First-principles data

Compound & Symmetry & System & Theory & Remark & Isotropic ²⁷Al hyperfine coupling a [MHz] & Axial ²⁷Al hyperfine coupling b (A∥ = a + 2b) [MHz] \\
\hline
alpha-Al2O3 & R-3c & interstitial Ta, charge -1, spin 1, about C1 symmetry, nucleus: Al with 4 O at 1.81 to 1.91 Å, 2.34 Å from the atom with the most spin & DD-PBE0 on HSE06 geometries & this charge is never the stable one; the ground state is unsure; the isotropic part lacks core polarization & -31.9 & -1.25 \\
w-AlN & - & (Si$_{Al}$ + S$_{N}$) complex, charge +1, spin 1/2, about Cs symmetry, nucleus: Al with 4 N at 1.87 to 1.90 Å, 4.94 Å from the atom with the most spin, mean of 2 alike & r²SCAN on HSE06 geometries & the isotropic part lacks core polarization & 24.1 & 1.21 \\
cubic diamond (C) & - & (Sn$_{C}$ + Al$_{C}$) complex, charge 0, spin 1/2, about Cs symmetry, nucleus: Al with 9 C at 1.76 to 2.25 Å and 1 Sn at 2.32 Å, part of the defect, 1.76 Å from the atom with the most spin & PBEsol on HSE06 geometries & the isotropic part lacks core polarization & -30.4 & 7.81 \\
sinoite (Si$_{2}$N$_{2}$O) & - & (Al$_{Si}$ + Al$_{Si}$) complex, charge 0, spin 1, about C1 symmetry, nucleus: Al with 1 O at 1.70 Å and 3 N at 1.81 to 1.87 Å, part of the defect, 1.87 Å from the atom with the most spin & PBEsol on HSE06 geometries & the isotropic part lacks core polarization & -9.34 & -0.20 \\